DFT results

Q: What does r²SCAN give for the Ru2PtCoAl2 (110) surface (P4mm) (d_slab = 4.1 Å) (remark: doubtful)?
A: The vacuum work function is 4.86 eV.